Computed values

1. In2B2NAs3 (No. 38), at 6 GPa: r²SCAN largest N–ligand distance in the first coordination shell 1.491 Å, relative volume variation -9.391 %
2. TiVCr2N4 (No. 47), at 4 GPa: r²SCAN largest N–ligand distance in the first coordination shell 2.098 Å, relative volume variation -1.464 %
3. GaAl3N2As2 (No. 8), -1% biaxial strain in the (010) plane: r²SCAN largest N–ligand distance in the first coordination shell 2.036 Å, perpendicular strain ε⊥ along the (010) normal 0.648 %
4. C5H11NO2 (No. 14), at 2 GPa: r²SCAN+D3(BJ) largest N–ligand distance in the first coordination shell 1.017 Å, relative volume variation -11.79 %